Simulation summary

Q: What does DFT-r2SCAN give for monoclinic Au2P7 (space group C2/m)?
A: The electron mass (at 9° from a) is 0.32 m_e, the electron mass (along b) is 0.89 m_e and the electron mass (at 9° from the normal to the ab plane) is 1.3 m_e.